Simulation summary

Crystal & Symmetry & Case & Theory & Result \\
\hline
Hf6NiTe2 & P31m & - & DFT-HSE06 & average DOS within approximately ±0.4 eV of the Fermi level 0.466 states/eV per atom \\
Ti3FeN & Cmcm & P substituting for N, 1 in 6 & DFT-PBEsol & average DOS within approximately ±0.4 eV of the Fermi level 0.727 states/eV per atom \\
cubic MgPtCu$_{4}$ & F$\bar{4}$3m & - & DFT-r2SCAN & average DOS within approximately ±0.4 eV of the Fermi level 0.341 states/eV per atom \\
MoSi2-type Ti2Pd & I4/mmm & Sb substituting for Pd, 1 in 9 & AM05 & average DOS within approximately ±0.4 eV of the Fermi level 0.895 states/eV per atom \\
triclinic Y$_{6}$Bi$_{2}$Sb$_{3}$Te & P$\bar{1}$ & - & BEEF-vdW & average DOS within approximately ±0.4 eV of the Fermi level 0.244 states/eV per atom \\
orthorhombic Y$_{4}$Ga$_{3}$Al & Pmm2 & Al$_\text{Y}$ (q = 0) (next to 2 Al and 5 Ga), 32-atom cell & DFT-HSE06 & average DOS within approximately ±0.4 eV of the Fermi level 0.546 states/eV per atom \\
orthorhombic La$_{2}$CuGa$_{4}$Al$_{3}$ & C222 & In$_\text{Al}$ (5-fold site), 1 in 9 & DFT-r2SCAN & average DOS within approximately ±0.4 eV of the Fermi level 0.284 states/eV per atom \\
Al5BN3As3 & P3m1 & P substituting for N (site 1 of 3), 1 in 12 & r²SCAN+rVV10 & average DOS within approximately ±0.4 eV of the Fermi level 0.076 states/eV per atom \\
Mn5Si3-type Zr5Si3 & P63/mcm & Bi substituting for Zr (8-fold site), 1 in 20 & r²SCAN+SOC & average DOS within approximately ±0.4 eV of the Fermi level 0.530 states/eV per atom \\
cubic Ir$_{2}$NiGa & Fm$\bar{3}$m & Pt$_\text{Ir}$, 1 in 16 & DFT-r2SCAN & average DOS within approximately ±0.4 eV of the Fermi level 0.668 states/eV per atom; spin polarization around the Fermi energy -56.14 %; net μ$_{spin}$ per cell 14.78 μB; maximum spin magnetic moment on a single atom 1.064 μB \\
monoclinic LaZrTe$_{3}$ & C2/m & - & DFT-r2SCAN & average DOS within approximately ±0.4 eV of the Fermi level 0.526 states/eV per atom \\
tetragonal Sr$_{4}$YTe$_{5}$ & I4/m & Y$_\text{Te}$ (q = 0) (next to 4 Sr and 2 Y), 30-atom cell & WC & average DOS within approximately ±0.4 eV of the Fermi level 0.622 states/eV per atom \\
hexagonal La$_{2}$PdAgGe$_{2}$ & P$\bar{6}$m2 & - & SCAN+rVV10 & average DOS within approximately ±0.4 eV of the Fermi level 0.591 states/eV per atom \\
tetragonal TiW$_{7}$ & P4/mmm & - & DFT-r2SCAN & average DOS within approximately ±0.4 eV of the Fermi level 0.408 states/eV per atom \\
tetragonal NiCo$_{2}$S$_{4}$ & I4$_{1}$/amd & - & SCAN & average DOS within approximately ±0.4 eV of the Fermi level 0.531 states/eV per atom \\
triclinic Y$_{6}$As$_{2}$SbBi$_{3}$ & P$\bar{1}$ & V$_\text{Y}$ (q = 0) (next to 3 As and 3 Bi), 36-atom cell & r²SCAN+D3(BJ) & average DOS within approximately ±0.4 eV of the Fermi level 0.250 states/eV per atom \\